First-principles data

- Nb6FeRh(110) (Pm-3): r²SCAN+rVV10 surface formation energy 3.12 J/m^2
- LaRh3Ga2(11-21) (P6/mmm): r2SCAN surface formation energy 1.56 J/m^2